According to transition-state theory on rev-vdW-DF2//r2SCAN+rVV10, the reaction CF3COOH → O2CCF3* + H* (with the H going to the surface's N) on pristine TiN(100) (at a gas pressure of 10 Pa, in a 1.16 nm² simulation cell) (remark: this method missed its lab check on sticking probabilities; no saddle was found) has a log10 of the forward rate per site in s⁻¹, ignoring the reverse reaction (250 °C) of 4.3.